Calculated properties

crystal & space group & theory & result \\
\hline
ErScS$_3$ & No. 62 & the study of doping limits (r2SCAN, against HSE06's band edges) & p-type doping limit above the VBM -0.28 eV; E$_{CBM}$ − E$_{pin}$ for n-type doping 0.23 eV \\
Mg2GaSbN4 & Pc & the study of doping limits (r2SCAN+rVV10, against HSE06's band edges) & p-type doping limit above the VBM 1.29 eV; E$_{CBM}$ − E$_{pin}$ for n-type doping 0.59 eV; lesser of the p-type doping limit above E$_V$ and the n-type doping limit below E$_C$ 0.59 eV \\
rock-salt InN & - & the study of doping limits (r2SCAN+rVV10, against HSE06's band edges) & p-type doping limit above the VBM 0.51 eV; E$_{CBM}$ − E$_{pin}$ for n-type doping -1.16 eV \\
ordered BeSe$_{0.75}$S$_{0.25}$ & No. 31 & the study of doping limits (r2SCAN, against HSE06's band edges) & p-type doping limit above the VBM -0.72 eV; E$_{CBM}$ − E$_{pin}$ for n-type doping 1.07 eV \\
ordered WSe$_{0.5}$S$_{1.5}$ & No. 160 & the study of doping limits (r2SCAN+rVV10, against HSE06's band edges) & p-type doping limit above the VBM -1.51 eV; E$_{CBM}$ − E$_{pin}$ for n-type doping -0.89 eV \\